Crystal & Case & Method & Remark & log10 of the rate constant for desorption in s⁻¹ at 200 °C & log10 of the rate constant for desorption in s⁻¹ at 300 °C & log10 of the rate constant for desorption in s⁻¹ at 400 °C \\
\hline
adsorbed CH3CH2CH2CH3 on Ni–Si-terminated NiSi(010) (lattice constants ordered b < a < c) & - & detailed balance with unit sticking on optB88-vdW//rev-vdW-DF2 & the same calculation in rev-vdW-DF2 missed its lab check on binding energies & 10.7 & 11.4 & 11.9 \\
Si3H8/MoSi2(10-11) (hexagonal phase, Si termination) & - & detailed balance with unit sticking on r²SCAN+rVV10//rev-vdW-DF2 & the same calculation in rev-vdW-DF2 missed its lab check on binding energies & 11.6 & 12.3 & 12.8 \\
adsorbed Al(N(CH3)2)2[MeC(NMe)2] on the aluminum/iridium-terminated (110) surface of IrAl & Me-amd: N,N'-dimethylacetamidinate & detailed balance with unit sticking on optB88-vdW//rev-vdW-DF2 & the same calculation in rev-vdW-DF2 missed its lab check on binding energies & -7.5 & -2.1 & 1.7 \\
SiH3N(CH3)2/TaSi2(10-12) (Si-terminated) & - & detailed balance with unit sticking on rev-vdW-DF2 & this method missed its lab check on binding energies; some starts fell apart, so it may be short-lived & 2.0 & 4.9 & 7.0 \\
CH2NH adsorbate on Rh(111) & - & detailed balance with unit sticking on optB88-vdW//rev-vdW-DF2 & the same calculation in rev-vdW-DF2 missed its lab check on binding energies & 0.9 & 3.8 & 5.8 \\
HN(CH3)2/CoSi2(111) (Si-terminated) & - & detailed balance with unit sticking on rev-vdW-DF2 & this method missed its lab check on binding energies & 4.9 & 6.9 & 8.3 \\
CH3CHCH2 adsorbate on Ru(0001) & - & detailed balance with unit sticking on optB88-vdW//rev-vdW-DF2 & the same calculation in rev-vdW-DF2 missed its lab check on binding energies & 3.5 & 5.9 & 7.6 \\
CH3 adsorbed on Si-terminated tetragonal WSi2(112) & - & detailed balance with unit sticking on rev-vdW-DF2 & this method missed its lab check on binding energies & -13.3 & -8.2 & -4.7 \\